Calculated properties

A surface Au atom (bonded to 9 Au, and to Cl of the adsorbate; level with the adsorbate-free surface's top heavy atom; one of 3 alike) beside the adsorbed product of the step MoO2Cl2 → MoO2Cl* + Cl* on bare Au(111) (coverage 0.86 per nm²) was studied in PBEsol ΔSCF on r²SCAN+rVV10 geometries (remark: its lab check passed, but had no case like this; the real surface's full reconstruction is left out; the product may have lower forms), where its core-level Au 4f7/2 binding energy (from the Fermi level, calibrated to one measured line) equals 83.56 eV and its core-level Au 4f7/2 binding-energy shift (relative to the substrate's own line) equals -0.38 eV.